Calculated properties

Crystal & Symmetry & Case & Theory & Average nearest-neighbor distance [angstrom] & Thickness between the outermost atoms [angstrom] & Unit-cell parameter a [angstrom] & Unit-cell parameter b [angstrom] \\
\hline
monoclinic Bi$_{4}$Sb$_{2}$Se$_{3}$Te$_{6}$ & Cm, no. 8 & nanosheet, 1 layer & PBE+D3(BJ) & 2.986 & 7.377 & 4.236 & 22.07 \\